{"formula": "isolated Ni adatom on H-covered Si(111) (H bound 1:1 to the top-layer Si atoms)", "case": "surface reaction allowed", "xc": "r2SCAN+rVV10", "remark": "this method missed its lab check; an atom lies within the surface; it reacts with the surface, and a lower structure may well be missing", "adatom binding energy Eb, free-atom reference (positive = bound) [eV]": 3.97}
{"formula": "bare copper(111)", "case": "tetrakis(ethylmethylamido)hafnium adsorbed on a full inhibitor layer of pyridine (bound by pyridine → C5H4N* + ½ H2; 4.7 per nm²), 1.48 nm² surface unit cell", "xc": "transition-state theory on optB88-vdW//r2SCAN+rVV10", "remark": "not checked against measurements; with estimated vibrations", "lg(k_des/s⁻¹), molecular desorption, T = 150 °C": 10.5, "lg(k_des/s⁻¹), molecular desorption, T = 250 °C": 12.4}
{"formula": "amorphous SiO2 surface with an OH density of 4.1 nm⁻²", "case": "reaction O-[C5H13O2Si]* + MoF6 → O-MoF5* + [C5H13O2Si]F at a full inhibitor layer of trimethoxy(propyl)silane (bound by Si(nPr)(OMe)3 + H* → SiC5H13O2* + CH4O; 2.8 per nm²), 1.45 nm² supercell, gas pressure 10 Pa", "xc": "transition-state theory on optB88-vdW//r2SCAN+rVV10", "remark": "not checked against measurements; an unconfirmed saddle; one patch of a glass that a learned potential made; the slab has a lower form; with estimated vibrations", "activation energy of the reaction from the adsorbed state, from the local Arrhenius slope at 400 °C [eV]": 1.43, "common logarithm of the forward reaction rate coefficient (per second, from the adsorbed state) at 400 °C": 1.6, "log10 of the rate constant of the reverse reaction in s⁻¹ at 400 °C": 4.3, "log10 of the reaction probability at 400 °C": -11.9}
{"formula": "rutile GeO2", "sg": "P42/mnm", "case": "vacancy of Ge, charge -3, spin 1/2, about C1 symmetry, nucleus: O with 2 Ge at 1.77 to 1.78 Å, 2.79 Å from the atom with the most spin", "xc": "PBEsol on HSE06 geometries", "¹⁷O isotropic hyperfine coupling constant [MHz]": -6.08, "A_dip(¹⁷O) (A∥ = A_iso + 2A_dip) [MHz]": -8.93, "local spin population from Voronoi analysis [electrons]": 0.058}
{"formula": "substrate-free ZrO2 film with a thickness of 6 cation layers, cut parallel to the (001) plane of the polar Pca21 crystal", "case": "polar c axis, 2 F⁻ adsorbed on the positive surface and 2 O replaced by F on the negative surface per 27 Å² cell, faces labeled by the as-cut polarization", "xc": "LDA on r2SCAN+rVV10 geometries", "remark": "not checked against measurements", "energy of the parent bulk crystal relative to the bulk monoclinic (P21/c) phase [meV per cation]": 40.1}
{"formula": "am-InGaZnO4", "case": "In atom (bonded to 6 O; 2.56 Å from the defect) at interstitial H (charge +1; as a hydroxyl; nearest metals Zn at 2.5 Å, In at 2.6 Å, Ga at 3.0 Å, In at 3.0 Å and In at 3.2 Å)", "xc": "LAK on r2SCAN geometries", "remark": "such values missed their lab check, which had only other elements; a learned potential made the glass; includes a lasting rearrangement of the glass", "¹¹⁵In C_Q [MHz]": 130}
{"formula": "LaMg2Ni", "sg": "Cmcm", "case": "relaxed using the r2SCAN functional, a the shortest axis and b the longest", "xc": "LAK + Boltzmann transport with a constant mean free path", "remark": "the same calculation in r2SCAN missed its lab check; a component's sign depends on the scattering that is assumed; so anisotropic that a polycrystal's value can lie far from the mean", "ordinary Hall effect (OHE) coefficient in a weak a-axis magnetic field at 295 K (negative for electrons) [×10⁻¹⁰ m³/C]": 10.2, "295 K ordinary Hall coeff. (low field, B along b, − for electrons, + for holes) [×10⁻¹⁰ m³/C]": 2.25, "295 K low-field ordinary Hall coefficient (B along c, electrons negative, holes positive) [×10⁻¹⁰ m³/C]": -1.21, "direction-averaged ordinary low-field Hall coefficient RH at 295 K (negative for electrons) [×10⁻¹⁰ m³/C]": 3.73}
{"formula": "nitrided 4H-SiC(11-20)/SiO2 stack", "case": "Si atom (bonded to 1 N at 1.78 Å and 3 C at 1.87 to 1.91 Å; 2.2 Å into the 4H-SiC from the interface) in a stack", "xc": "HSE06", "remark": "one small model of the interface", "IAO partial charge on Si in the ground state [e]": 1.17}
{"formula": "m-HfO2", "case": "cobalt interstitial defect, total magnetic moment 2 μB for q = +1 and 1 μB for q = 0, metastable configuration at q = +1", "xc": "DD-r2SCAN", "(+/0) charge transition level above the VBM [eV]": 5.09, "donor ionization energy (+/0) [eV]": 1.49}
{"formula": "B2 ScAl", "case": "r2SCAN lattice parameters and atomic positions", "xc": "HSE06 + Boltzmann transport with a constant mean free path", "remark": "the same calculation in r2SCAN missed its lab check", "low-field Hall coefficient R0 at T = 295 K [×10⁻¹⁰ m³/C]": -0.778}
{"formula": "the gas-phase dissociative electron attachment e⁻ + AlCl(OEt) → AlCl⁻ + OEt", "xc": "PBE0-D3(BJ)//ωB97X-D3(BJ)", "remark": "not checked against measurements; a structure keeps a stray imaginary mode", "minimum energy thermochemically required for the reaction at 0 K [eV]": 2.46}
{"formula": "the gas-phase dissociation BCl2(acac) → BCl(acac) + Cl", "case": "acac: acetylacetonato", "xc": "r2SCAN-D4//ωB97X-D3(BJ)", "remark": "not checked against measurements", "ΔE_diss(0 K) [eV]": 3.29}
{"formula": "amorphous In-Ga-O with In:Ga = 1:1", "case": "Ga atom (bonded to 5 O at 1.87 to 2.00 Å), pristine, quenched model 2", "xc": "LAK on r2SCAN geometries", "remark": "such values missed their lab check; a learned potential made the glass", "C_Q (e²qQ/h) of ⁷¹Ga [MHz]": 30.3}
{"formula": "amorphous Si-O-C network in which 9% of the atoms are C and none are H (model stoichiometry Si42C10O64)", "case": "reaction Si-O + H2O → Si-OH + H-O of one molecule with one Si-O bond, scission of a representative 1.63 Å bond, with 3 O and 1 C around the attacked silicon and 2 Si subtending 139° at the leaving oxygen", "xc": "r2SCAN+rVV10", "remark": "not checked against measurements; the glass is a bond-switching model; other bonds change too", "relative energy ΔE of the reactant complex (free gas + empty glass = 0) [eV]": 0.43}
{"formula": "amorphous Ga-Zn-O with Ga:Zn = 5:1", "case": "O atom (bonded to 2 Ga and 1 Zn; 3.62 Å from the defect) at interstitial H (charge -1; as a hydroxyl; nearest metals Zn at 2.4 Å, Ga at 2.4 Å, Ga at 2.9 Å, Ga at 3.1 Å and Ga at 3.6 Å)", "xc": "LAK on r2SCAN geometries", "remark": "such values missed their lab check; a learned potential made the glass; metals trap two of the electrons, and in HSE06 such forms are almost never as stable as charge +1; includes a lasting rearrangement of the glass", "¹⁷O quadrupole coupling constant (C_Q) [MHz]": -5.17}
{"formula": "the reaction SiCl2F* → SiClF* + Cl* on Ru/Si-terminated CsCl-type RuSi(110)", "xc": "harmonic transition-state theory on RPBE//rev-vdW-DF2", "remark": "the saddle is mainly another motion than the bond's breaking", "base-10 logarithm of the forward reaction rate constant in s⁻¹ at 200 °C": 3.7, "base-10 logarithm of the forward reaction rate constant in s⁻¹ at 300 °C": 5.4, "base-10 logarithm of the forward reaction rate constant in s⁻¹ at 400 °C": 6.6, "log10 of the backward rate constant in site⁻¹ s⁻¹ at 300 °C and unit coverages": 8.8}
{"formula": "HF2⁻-mediated Si–N bond breaking in the Si(NH2)F2-NHSiH3 cluster model of silicon nitride in water", "case": "plus 3 explicit H2O, etchant conc. 1 M, proceeding associatively", "xc": "ωB97M-V/C-PCM//B3LYP-D4", "remark": "this method missed its lab check; the change with temperature is unreliable; ωB97M-V's Si-N barriers are far below those from measured etch rates", "decadic logarithm of the Eyring–Polanyi rate per bond in s⁻¹ at 80 °C with etchant at 1 mol dm⁻³": 5.8}
{"formula": "SiC", "sg": "P63mc", "case": "substitutional B on the Si site at the (6,2) double Shockley stacking fault on the (0001) plane, 4H, Zhdanov symbol read toward the Si-face, q = -1, referenced to its hexagonal site in bulk on the low-energy side of the polar stacking fault", "xc": "r2SCAN (VASP)", "remark": "not checked against measurements; uncertain by about 0.01 eV from the potential step across the fault", "E_site (cubic stacking, 0.9 Å from the fault midplane toward the anion face) [eV]": 0.178, "segregation energy in a cubic-stacked layer 1.6 Å from the fault centre towards the cation face [eV]": 0.114, "E_site (cubic stacking, 3.5 Å from the fault midplane toward the anion face) [eV]": 0.239, "segregation energy in a cubic-stacked layer 4.1 Å from the fault centre towards the cation face [eV]": 0.051, "segregation energy in a cubic-stacked layer 14.2 Å from the fault centre towards the cation face [eV]": 0.038}
{"formula": "the reaction CH2C(CH2)OH* → CH2C(CH)OH* + H* on Ni(111)", "xc": "r2SCAN+rVV10//rev-vdW-DF2", "remark": "not checked against measurements", "reaction energy for separately adsorbed reactants and products [eV]": -0.07}
{"formula": "the aqueous cleavage of the Si-Si bond of SiH2-SiH2 in the ring SiH2(SiH2)4 (a cluster model of amorphous silicon) by HF2⁻", "case": "3 further explicit waters, etchant at 1 mol/L, an alternative to the lowest path found, associative path", "xc": "r2SCAN-D4/SMD//B3LYP-D4", "remark": "this method missed its lab check; rough, as a constrained structure stands in for a saddle", "maximum Gibbs energy rise from the reactants or any minimum to a later transition state at 25 °C [kJ mol⁻¹]": 82.9}
{"formula": "sinoite (Si2N2O)", "case": "complex formed by a hydrogen interstitial defect and an oxygen-on-nitrogen antisite, charge +1, spin 1/2, about C1 symmetry, nucleus: O with 2 Si at 1.61 to 1.62 Å, 2.42 Å from the atom with the most spin", "xc": "HSE06", "remark": "this charge is never the stable one", "¹⁷O isotropic hyperfine coupling constant [MHz]": -16.9, "A_dip(¹⁷O) (A∥ = A_iso + 2A_dip) [MHz]": -3.77, "¹⁷O quadrupolar coupling constant CQ [MHz]": -5.35, "nuclear quadrupole coupling asymmetry η": 0.04, "local spin population from Voronoi analysis [electrons]": 0.021, "l = 0 projected spin population in the atom's PAW sphere [electrons]": 0.002}
{"formula": "bare molybdenum(110)", "case": "reaction Mo(CO)6 → Mo(CO)5* + CO* at a full inhibitor layer of 1,3-dimethylimidazol-2-ylidene (bound by IMe → C5H7N2* + ½ H2; 2.6 per nm²), less one molecule per cell,, 1.54 nm² supercell, gas pressure 10 Pa", "xc": "transition-state theory on r2SCAN+rVV10", "remark": "not checked against measurements; from a constrained structure, not a true saddle; with estimated vibrations", "log10 of the rate constant of the reverse reaction in s⁻¹ at 250 °C": 9.1, "log10 of the reaction probability at 250 °C": 0.0}
{"formula": "SiGe (F-43m) with Ga on 1.56% of the Si sites (3.7×10²⁰ cm⁻³)", "case": "ordered alloy, periodic array of neutral dopants, at the undoped r2SCAN lattice, no spin-orbit coupling", "xc": "TASK on r2SCAN geometries", "remark": "not checked against measurements", "carrier group velocity at the Fermi surface divided by that of the pristine host band, corrected for the array's zone folding": 0.98, "Fermi-surface spectral weight of the unfolded band [%]": 94, "Ga-derived fraction of the band at the Fermi level EF [%]": 2.6, "percentage contribution of the replaced atom to the undoped band at the Fermi level [%]": 0.6}
{"formula": "isolated system of one neutral fluorine atom and one neutral yttrium atom", "case": "unrestricted formalism, lowest electronic state obtained", "xc": "scalar-relativistic Hartree-Fock", "remark": "unlike r2SCAN's", "number of excess majority-spin electrons at a distance of 0.3 Å": 2, "number of excess majority-spin electrons at a distance of 0.35 Å": 2, "number of excess majority-spin electrons at a distance of 0.4 Å": 2, "number of excess majority-spin electrons at a distance of 0.45 Å": 2, "number of excess majority-spin electrons at a distance of 0.5 Å": 2, "number of excess majority-spin electrons at a distance of 0.6 Å": 2}
{"formula": "Ru(0001)-(2×2)-O (0.25 ML, hcp sites) after adsorption of 11.9 F/nm²", "case": "reaction 1/2 F2(g) → F(surface), surface unit cell of 1.01 nm²", "xc": "RPBE//r2SCAN+rVV10", "remark": "r2SCAN+rVV10 missed its lab check; a rebuilt layer, which a real surface needn't reach", "cumulative average reaction energy up to this coverage, starting from zero [eV]": -2.28, "average ΔE of reaction over the coverage range from 7.9 per nm² to the present coverage [eV]": -1.80}
{"formula": "La3Ir2", "sg": "R-3", "case": "r2SCAN structure", "xc": "HSE06", "remark": "the structure isn't fully relaxed", "average carrier speed at the Fermi level [×10⁵ m/s]": 3.29}
{"formula": "Pt3Ge", "sg": "I4/mcm", "case": "r2SCAN lattice parameters and atomic positions", "xc": "r2SCAN + Boltzmann transport with a constant relaxation time", "remark": "this method missed its lab check on Hall coefficients for a constant mean free path; the lattice has imaginary phonons at 295 K in one or more functionals", "ordinary Hall effect (OHE) coefficient in a weak a-axis magnetic field at 295 K (negative for electrons) [×10⁻¹⁰ m³/C]": 5.56, "295 K low-field ordinary Hall coefficient (B along c, electrons negative, holes positive) [×10⁻¹⁰ m³/C]": -34.0, "direction-averaged ordinary low-field Hall coefficient RH at 295 K (negative for electrons) [×10⁻¹⁰ m³/C]": -7.62}
{"formula": "bare cobalt(0001)", "case": "MoO2Cl2 adsorbed, 0.84 nm² supercell, gas pressure 10 Pa", "xc": "transition-state theory on optB88-vdW//r2SCAN+rVV10", "remark": "not checked against measurements", "log10 θ_mol,eq (fractional, non-reactive) at 250 °C": 0.0}
{"formula": "TiSi2", "sg": "Fddd", "case": "boron interstitial defect, in equilibrium with B2H6 and H2 at 1 bar each, compound phases excluded", "xc": "RPBE on rescaled r2SCAN geometries", "remark": "not checked against measurements; beyond the dilute limit, so only a formal value", "base-10 logarithm of the solid solubility of boron at 400 °C in atoms per matrix atom": 0.3, "base-10 logarithm of the solid solubility of boron at 800 °C in atoms per matrix atom": 2.2}
{"formula": "RuAl", "sg": "Pm-3m", "case": "Cl on Ru's site", "xc": "LAK + defect scattering theory", "remark": "not checked against measurements", "residual resistivity per atomic percent in the dilute limit [μΩ cm per at.%]": 12.7}
{"formula": "the reaction Rh(acac)3(g) + 3/2 CH3CH2OH(g) → Rh(s) + 3 Hacac(g) + 3/2 CH3CHO(g)", "case": "Hacac: acetylacetone (enol), acac: acetylacetonate", "xc": "RPBE//rev-vdW-DF2", "remark": "this method missed its lab check, putting depositions too far uphill", "electronic energy change of the reaction, ΔE [eV]": -0.15, "free energy of reaction, ΔGr, at 200 °C and a partial pressure of 1 bar for each gas [eV]": -2.23, "free energy of reaction, ΔGr, at 300 °C and a partial pressure of 1 bar for each gas [eV]": -2.61, "free energy of reaction, ΔGr, at 400 °C and a partial pressure of 1 bar for each gas [eV]": -2.97}
{"formula": "MgO", "case": "oxygen-site nitrogen, q = -1, defect density 1×10²⁰ cm⁻³, without phonon-carrier scattering", "xc": "PBEsol (partly with r2SCAN force constants) + T-matrix and Boltzmann transport", "remark": "the same calculation in r2SCAN missed its lab check on dopants that give free carriers; the defect's scattering is probably a little low", "phonon thermal conductivity kph at 300 K for a Casimir length of 20 nm [W m⁻¹ K⁻¹]": 18.8, "phonon thermal conductivity kph at 300 K for a Casimir length of 100 nm [W m⁻¹ K⁻¹]": 31.2, "phonon thermal conductivity kph at 300 K for a Casimir length of 1000 nm [W m⁻¹ K⁻¹]": 42.5}